Within PET-MAD-S 1.6 (machine-learned potential), W2Co2CuAl3 (Pmmm) (at 4 GPa) is found to have a volume of 12.9 Å³ per atom. IrCo3GeSi3 (R3) (at 5 GPa) was studied in PET-OMat-S (machine-learned potential), where its volume equals 11.7 Å³ per atom. Within SevenNet-0 (machine-learned potential), Pb3SnSe4 (P4/mmm) is found to have a volume of 29.5 Å³ per atom. Within DFT-PBE, Sr2MnCoO6 (Fm-3m) is found to have a volume of 11.4 Å³ per atom.